Computed values

compound  space group  case  functional  calculated energy band gap [eV]
Rh2B(001)  Pnnm  6.3 Å slab  HISS+SOC  0.00